Simulation summary

[PBE+D3(BJ)] W3MoS4Se4 (space group P3m1), As substituting for S (site 3 of 4), 1 in 12: substitutional energy = 1.98 eV